First-principles data

crystal	symmetry	system	theory	remark	result
WTi2IrO8	Cmm2, No. 35	substitutional F impurity at the O site (site 2 of 4), 12.5% F substitution	DFT (r2SCAN)	-	N(E) within ~0.4 eV of E_F 0.397 states/eV per atom
MgPd7Te2	I4/mmm	-	optB88-vdW	-	N(E) within ~0.4 eV of E_F 0.467 states/eV per atom
Fe5GaAl2	I4/mmm	neutral Fe vacancy (next to 4 Al, 2 Fe and 2 Ga), 32-atom cell	DFT (r2SCAN)	doubtful: it relaxed to a cell whose proportions differ from the given one's by over 8%	N(E) within ~0.4 eV of E_F 0.622 states/eV per atom; spin polarization near the Fermi level -41.02 %; cell spin magnetic moment 45.36 μ_B; largest local magnetic moment (spin contribution) 2.781 μ_B
Pt3Cu4	R3, No. 146	neutral B in an interstitial position, 28 atoms/cell	DFT (PBEsol)	-	N(E) within ~0.4 eV of E_F 0.541 states/eV per atom